Calculations on a Zn atom (bonded to 4 O; 3.33 Å from the defect) at an O vacancy holding one H (charge -1; as H on metal; the missing O was bonded to 3 In; nearest metals In at 1.9 Å, In at 2.0 Å, In at 3.4 Å, In at 3.5 Å and Zn at 3.5 Å) in amorphous InZnO_x (In/Zn = 5/1) with r2SCAN (remark: not checked against measurements; a learned potential made the glass; it may ionize in a larger cell; metals trap two of the electrons, and in HSE06 such forms are almost never as stable as charge +1; without the cell's charged background, about 0.2 eV higher per unit of positive charge; with the core hole its sign may differ) yield a ΔEB(Zn 1s, initial state) with respect to the pristine-film Zn average of 0.41 eV and a defect-induced initial-state shift in the Zn 1s binding energy of the same atom of 0.06 eV.
With r2SCAN, we obtain for Na migration by the vacancy mechanism in MoN (Pnma) (on Mo's site, paired with a vacancy of Mo, axes b < c < a) (remark: a structure wasn't relaxed in its final electronic state) a QTAIM charge of Na in the ground-state configuration of 0.82 e, a magnetic moment of the sodium atom in the minimum-energy configuration of 0 μB, a relaxation volume Ω_rel of the lowest-energy state of -3.1 Å^3, a shortest Na-N distance in the lowest-energy state of 2.21 angstrom and a shortest Na-Mo distance in the lowest-energy state of 2.78 angstrom.
Calculations on N on Si's site near the interface of SiO2 on Si0.75Ge0.25(001) strained to Si (2.4 Å into the Si0.75Ge0.25 from interface 1) with TASK (remark: one site in one model; shallow levels aren't counted; includes a wider rearrangement of the stack) yield a stable charge state q at EF = EV (Si0.75Ge0.25) of 0.00 e and an equilibrium charge state with EF at the conduction band edge of Si0.75Ge0.25 of -1 e.
Calculations on S on C's site next to S on C's site in C (Fd-3m) (charge -1, spin 1/2, about Cs symmetry, nucleus: C with 3 C at 1.52 to 1.55 Å and 1 S at 2.10 Å, 2.1 Å from the atom with the most spin) with DD-PBE0 on HSE06 geometries yield an A_iso(¹³C) of 79.2 MHz, a dipolar ¹³C hyperfine coupling constant T (A∥ = a_iso + 2T) of 12.5 MHz and a Voronoi atomic spin population ρ of 0.106 electrons.
Calculations on the pre-reaction complex of the gas-phase protolysis Ta(OH)3Cl2 + H2O → Ta(OH)4Cl + HCl (singlet) with PBE0-D3(BJ)//ωB97X-D3(BJ) (remark: not checked against measurements) yield a H − H(separated reactants) at 298 K of -58.1 kJ mol⁻¹.
Calculations on Br-substituted In2O3 (Ia-3, 4.17% of the O sublattice, dopant concentration 1.9×10²¹ cm⁻³) (periodic array of neutral dopants, at the undoped r2SCAN lattice, no spin-orbit coupling) with LAK on r2SCAN geometries (remark: the same calculation in HSE06 missed its lab check) yield an optical bandgap increase with EF raised rigidly in the undoped host bands to give the same electron count of 1.680 eV, an optical effective mass of the undoped host in the rigid-band approximation at the same electron concentration of 0.463 m₀ and an unscreened ħω_p (undoped host, rigid bands, same electron concentration) of 2.39 eV.
With harmonic transition-state theory on RPBE//rev-vdW-DF2, we obtain for the reaction CH2CHCH2* → CH2CHCH* + H* on Ni-terminated δ-Ni2Si(100) (axes b < a < c) precovered with 11.5 Si per nm² (1.05 nm² cell) (remark: the surface itself rearranges; the barrier may be too high, as the path starts above the reactants' lowest state) a 200 °C forward rate constant, log10(k/s⁻¹) of -0.1, a 300 °C forward rate constant, log10(k/s⁻¹) of 2.3 and a 400 °C forward rate constant, log10(k/s⁻¹) of 4.1.
Calculations on an In atom (bonded to 5 O; to 7 O without the defect; 3.70 Å from the defect) at an O vacancy (charge +2; the missing O was bonded to 1 In, 2 Ga and 1 Zn; nearest metals In at 2.0 Å, Ga at 2.0 Å, Zn at 2.2 Å, Ga at 2.4 Å and Ga at 3.4 Å) in In-Ga-Zn oxide (amorphous, 2:3:1 metal atomic ratio) with LAK on r2SCAN geometries (remark: such values missed their lab check, which had only other elements; a learned potential made the glass; includes a lasting rearrangement of the glass) yield a nuclear quadrupole interaction constant C_Q(¹¹⁵In) of -158 MHz.